Computed values

a single Cu adatom at an A step (with a square microfacet) of Al(111) by r2SCAN+rVV10 → step attachment energy at the ascending step edge, relative to the terrace (negative if bound to the step) -1.051 eV
W monomer at a close-packed step on Ag(100) by PBEsol (remark: the adatom is metastable, as it's lower once it enters or rearranges the surface) → step attachment energy at the ascending step edge, relative to the terrace (negative if bound to the step) -0.576 eV
single Cu adatom at a B-type step on Cu(111) with Bi in every other edge site by PBEsol (remark: the adatom is metastable, as it's lower once it enters or rearranges the surface; the adatom is partly embedded, or the surface buckles under it; the added element's arrangement is assumed) → step attachment energy at the ascending step edge, relative to the terrace (negative if bound to the step) -0.494 eV
one adsorbed Rh atom at an A-type step (square microfacet) of Rh(111) with an alternating Rh–Si step edge by r2SCAN+rVV10 (remark: the adatom is metastable, as it's lower once it enters or rearranges the surface; the slab's magnetism may be an artefact; the added element's arrangement is assumed) → step attachment energy at the ascending step edge, relative to the terrace (negative if bound to the step) -1.363 eV
isolated Ru adatom at the A step of stepped Co(0001) (square microfacet) by RPBE → step attachment energy at the ascending step edge, relative to the terrace (negative if bound to the step) -0.823 eV
a single Ru adatom at an A step (with a square microfacet), with Sb in every third site of its edge, of Ru(0001) by PBEsol (remark: the adatom is metastable, as it's lower once it enters or rearranges the surface; functionals disagree on its spin; the added element's arrangement is assumed) → step attachment energy at the ascending step edge, relative to the terrace (negative if bound to the step) -1.301 eV
a single Mo adatom at a close-packed step, with Ti in every second site of its edge, of Mo(110) by RPBE (remark: the adatom is metastable, as it's lower once it enters or rearranges the surface; the added element's arrangement is assumed) → step attachment energy at the ascending step edge, relative to the terrace (negative if bound to the step) -0.663 eV
single Ir adatom at a B-type step on Ir(111) with In in every other edge site by PBEsol (remark: the adatom is metastable, as it's lower once it enters or rearranges the surface; the added element's arrangement is assumed) → step attachment energy at the ascending step edge, relative to the terrace (negative if bound to the step) -1.177 eV
isolated Ru adatom at the A step of stepped Ni(111) (square microfacet) by r2SCAN+rVV10 → step attachment energy at the ascending step edge, relative to the terrace (negative if bound to the step) -1.218 eV
one adsorbed molybdenum atom at a step with a triangular microfacet (B type) on the (111) surface of platinum by r2SCAN+rVV10 (remark: the adatom is metastable, as it's lower once it enters or rearranges the surface; the slab's magnetism may be an artefact) → step attachment energy at the ascending step edge, relative to the terrace (negative if bound to the step) -1.137 eV